Within MACE-MPA-0 (machine-learned potential), Co2PdFe4 (I4mm) (remark: without LO-TO splitting) is found to have a highest zone-center phonon frequency of 246 cm-1.